Calculated properties

r²SCAN+rVV10 gives double perovskite Cs2AgGaBr6 a formation energy of -1.31 eV/atom.

r2SCAN meta-GGA gives BaLaCuO2(BO3) (P4bm) a formation energy of -2.73 eV/atom.

DFT (PBE) predicts that ScNi2Zn2Ge (P6/mmm) has a formation energy of -0.44 eV/atom.

r2SCAN meta-GGA gives YPtCd2 (Cmcm) a formation energy of -0.70 eV/atom.

r2SCAN meta-GGA predicts that NaAsF4 (P21212) has a formation energy of -2.51 eV/atom.

r2SCAN meta-GGA gives Sc2RhAl3 (R-3m) a formation energy of -0.79 eV/atom.

r²SCAN+U predicts that dibarium ferrite (Ama2) has a formation energy of -2.34 eV/atom.

r2SCAN meta-GGA predicts that Li3W3N5 (R3m) has a formation energy of -0.74 eV/atom.

r²SCAN+rVV10 gives SrZnNF (P4/nmm) a formation energy of -1.80 eV/atom.

r2SCAN meta-GGA predicts that Sc2Pb (I4/mmm) has a formation energy of -0.51 eV/atom.

r²SCAN+U gives MnCrF4 (I41md) a formation energy of -2.79 eV/atom.

r2SCAN meta-GGA predicts that MoPO4 (Cmcm) has a formation energy of -2.14 eV/atom.